Within LAK + Boltzmann transport with a constant relaxation time, PdSrGe3 (I4mm, no. 107) (r2SCAN-relaxed structure) (remark: the same calculation in r2SCAN missed its lab check on Hall coefficients for a constant mean free path; a component's sign depends on the scattering that is assumed) is found to have an ordinary low-field Hall coefficient RH for B ∥ a at 295 K (negative for electrons) of 2.06 ×10⁻¹⁰ m³/C, a weak-field ordinary Hall constant at 295 K for a c-axis field (positive if hole-like) of 3.62 ×10⁻¹⁰ m³/C and a directionally averaged low-field Hall coefficient R0 at T = 295 K of 2.58 ×10⁻¹⁰ m³/C.
Within HSE06 + Boltzmann transport with a constant relaxation time, AlB2-type ScB2 (P6/mmm, no. 191) (r2SCAN-relaxed structure) (remark: the same calculation in r2SCAN missed its lab check on Hall coefficients for a constant mean free path; a component's sign depends on the scattering that is assumed) is found to have an ordinary low-field Hall coefficient RH for B ∥ a at 295 K (negative for electrons) of 0.880 ×10⁻¹⁰ m³/C, a weak-field ordinary Hall constant at 295 K for a c-axis field (positive if hole-like) of -0.130 ×10⁻¹⁰ m³/C and a directionally averaged low-field Hall coefficient R0 at T = 295 K of 0.543 ×10⁻¹⁰ m³/C.
alpha-LaC2 was studied in PBEsol + Boltzmann transport with electron-phonon scattering (remark: the same calculation in r2SCAN missed its lab check on Hall coefficients for a constant mean free path), where its ordinary low-field Hall coefficient RH for B ∥ a at 295 K (negative for electrons) equals -3.09 ×10⁻¹⁰ m³/C, its weak-field ordinary Hall constant at 295 K for a c-axis field (positive if hole-like) equals -2.35 ×10⁻¹⁰ m³/C, its directionally averaged low-field Hall coefficient R0 at T = 295 K equals -2.85 ×10⁻¹⁰ m³/C and its Hall mobility μH limited by electron-phonon scattering (T = 295 K, from orientationally averaged quantities) equals 20 cm² V⁻¹ s⁻¹.
Within LAK + Boltzmann transport with a constant mean free path, SrIn2 (P63/mmc) (r2SCAN structure) (remark: the same calculation in r2SCAN missed its lab check; the mean Hall coefficient's sign depends on the scattering that is assumed; may not be converged; so anisotropic that a polycrystal's value can lie far from the mean) is found to have an ordinary low-field Hall coefficient RH for B ∥ a at 295 K (negative for electrons) of -16.9 ×10⁻¹⁰ m³/C, a weak-field ordinary Hall constant at 295 K for a c-axis field (positive if hole-like) of -30.4 ×10⁻¹⁰ m³/C and a directionally averaged low-field Hall coefficient R0 at T = 295 K of -21.4 ×10⁻¹⁰ m³/C.
Within r2SCAN + Boltzmann transport with a constant mean free path, shandite Sn2Ni3S2 (r2SCAN-relaxed structure) (remark: this method missed its lab check; the bands' parts of the mean Hall coefficient nearly cancel, so unequal scattering could change even its sign) is found to have an ordinary low-field Hall coefficient RH for B ∥ a at 295 K (negative for electrons) of -1.75 ×10⁻¹⁰ m³/C, a weak-field ordinary Hall constant at 295 K for a c-axis field (positive if hole-like) of -3.76 ×10⁻¹⁰ m³/C and a directionally averaged low-field Hall coefficient R0 at T = 295 K of -2.42 ×10⁻¹⁰ m³/C.
Zr2Ga (I4/mcm) (r2SCAN structure) was studied in LAK + Boltzmann transport with a constant relaxation time (remark: the same calculation in r2SCAN missed its lab check on Hall coefficients for a constant mean free path), where its ordinary low-field Hall coefficient RH for B ∥ a at 295 K (negative for electrons) equals 0.960 ×10⁻¹⁰ m³/C, its weak-field ordinary Hall constant at 295 K for a c-axis field (positive if hole-like) equals 3.99 ×10⁻¹⁰ m³/C and its directionally averaged low-field Hall coefficient R0 at T = 295 K equals 1.97 ×10⁻¹⁰ m³/C.
Within LAK + Boltzmann transport with a constant relaxation time, BaSb3 (C2/m, no. 12) (structure relaxed with r2SCAN, axes chosen so that a > b > c) (remark: the same calculation in r2SCAN missed its lab check on Hall coefficients for a constant mean free path; without dispersion, so weakly bound layers or chains may lie too far apart; its Fermi surface is small, so slight doping could change this greatly; the mean Hall coefficient's sign depends on the scattering that is assumed; so anisotropic that a polycrystal's value can lie far from the mean) is found to have a directionally averaged low-field Hall coefficient R0 at T = 295 K of 2.79 ×10⁻¹⁰ m³/C.
Within LAK + Boltzmann transport with a constant relaxation time, Ni12BaB6 (R-3m, no. 166) (r2SCAN-relaxed structure) (remark: the same calculation in r2SCAN missed its lab check on Hall coefficients for a constant mean free path; a component's sign depends on the scattering that is assumed) is found to have an ordinary low-field Hall coefficient RH for B ∥ a at 295 K (negative for electrons) of -1.85 ×10⁻¹⁰ m³/C, a weak-field ordinary Hall constant at 295 K for a c-axis field (positive if hole-like) of -0.647 ×10⁻¹⁰ m³/C and a directionally averaged low-field Hall coefficient R0 at T = 295 K of -1.45 ×10⁻¹⁰ m³/C.
In9Pt13 (C2/m, no. 12) (structure optimized with r2SCAN, axes chosen so that a > c > b) was studied in r2SCAN + Boltzmann transport with a constant mean free path (remark: this method missed its lab check; the mean Hall coefficient's sign depends on the scattering that is assumed; the bands' parts of the mean Hall coefficient nearly cancel, so unequal scattering could change even its sign), where its directionally averaged low-field Hall coefficient R0 at T = 295 K equals -1.89 ×10⁻¹⁰ m³/C.
Mg5Tl2 (Ibam) (r2SCAN structure, axes c < a < b) was studied in LAK + Boltzmann transport with a constant relaxation time (remark: the same calculation in r2SCAN missed its lab check on Hall coefficients for a constant mean free path), where its ordinary low-field Hall coefficient RH for B ∥ a at 295 K (negative for electrons) equals -1.34 ×10⁻¹⁰ m³/C, its normal Hall coefficient at 295 K (low field along b, negative for n-type conduction) equals -1.25 ×10⁻¹⁰ m³/C, its weak-field ordinary Hall constant at 295 K for a c-axis field (positive if hole-like) equals 1.21 ×10⁻¹⁰ m³/C and its directionally averaged low-field Hall coefficient R0 at T = 295 K equals -0.464 ×10⁻¹⁰ m³/C.
Zn2Sr (Imma, no. 74) (r²SCAN meta-GGA geometry, axes labelled b, c, a from longest to shortest) was studied in r2SCAN with spin–orbit coupling + Boltzmann transport with a constant relaxation time (remark: the same calculation in r2SCAN missed its lab check on Hall coefficients for a constant mean free path; a component's sign depends on the scattering that is assumed), where its ordinary low-field Hall coefficient RH for B ∥ a at 295 K (negative for electrons) equals -3.04 ×10⁻¹⁰ m³/C, its normal Hall coefficient at 295 K (low field along b, negative for n-type conduction) equals 5.72 ×10⁻¹⁰ m³/C, its weak-field ordinary Hall constant at 295 K for a c-axis field (positive if hole-like) equals 4.39 ×10⁻¹⁰ m³/C and its directionally averaged low-field Hall coefficient R0 at T = 295 K equals 2.36 ×10⁻¹⁰ m³/C.
Ru2P (Pnma, no. 62) (r²SCAN meta-GGA geometry, axes labelled c, a, b from longest to shortest) was studied in r2SCAN with spin–orbit coupling + Boltzmann transport with a constant relaxation time (remark: the same calculation in r2SCAN missed its lab check on Hall coefficients for a constant mean free path; a component's sign depends on the scattering that is assumed), where its ordinary low-field Hall coefficient RH for B ∥ a at 295 K (negative for electrons) equals -5.83 ×10⁻¹⁰ m³/C, its normal Hall coefficient at 295 K (low field along b, negative for n-type conduction) equals -11.8 ×10⁻¹⁰ m³/C, its weak-field ordinary Hall constant at 295 K for a c-axis field (positive if hole-like) equals -6.04 ×10⁻¹⁰ m³/C and its directionally averaged low-field Hall coefficient R0 at T = 295 K equals -7.91 ×10⁻¹⁰ m³/C.
Within LAK + Boltzmann transport with a constant relaxation time, Pb5Sc6 (Ibam, no. 72) (r2SCAN-optimized geometry with lattice parameters c < a < b) (remark: the same calculation in r2SCAN missed its lab check on Hall coefficients for a constant mean free path; a component's sign depends on the scattering that is assumed) is found to have an ordinary low-field Hall coefficient RH for B ∥ a at 295 K (negative for electrons) of 15.4 ×10⁻¹⁰ m³/C, a normal Hall coefficient at 295 K (low field along b, negative for n-type conduction) of 8.54 ×10⁻¹⁰ m³/C, a weak-field ordinary Hall constant at 295 K for a c-axis field (positive if hole-like) of 2.51 ×10⁻¹⁰ m³/C and a directionally averaged low-field Hall coefficient R0 at T = 295 K of 8.81 ×10⁻¹⁰ m³/C.
HfMo2 (P63/mmc) (r2SCAN structure) was studied in PBEsol + Boltzmann transport with a constant mean free path (remark: the same calculation in r2SCAN missed its lab check), where its ordinary low-field Hall coefficient RH for B ∥ a at 295 K (negative for electrons) equals -1.35 ×10⁻¹⁰ m³/C, its weak-field ordinary Hall constant at 295 K for a c-axis field (positive if hole-like) equals 5.30 ×10⁻¹⁰ m³/C and its directionally averaged low-field Hall coefficient R0 at T = 295 K equals 0.863 ×10⁻¹⁰ m³/C.
Pt5MgP (P4/mmm, no. 123) (r2SCAN-relaxed structure) was studied in r2SCAN + Boltzmann transport with a constant mean free path (remark: this method missed its lab check), where its ordinary low-field Hall coefficient RH for B ∥ a at 295 K (negative for electrons) equals 5.61 ×10⁻¹⁰ m³/C, its weak-field ordinary Hall constant at 295 K for a c-axis field (positive if hole-like) equals 1.59 ×10⁻¹⁰ m³/C and its directionally averaged low-field Hall coefficient R0 at T = 295 K equals 4.27 ×10⁻¹⁰ m³/C.
Within r2SCAN + Boltzmann transport with a constant mean free path, Pd5B2 (C2/c, no. 15) (structure optimized with r2SCAN, axes chosen so that a > c > b) (remark: this method missed its lab check; a component's sign depends on the scattering that is assumed; the bands' parts of the mean Hall coefficient nearly cancel, so unequal scattering could change even its sign) is found to have a directionally averaged low-field Hall coefficient R0 at T = 295 K of 0.712 ×10⁻¹⁰ m³/C.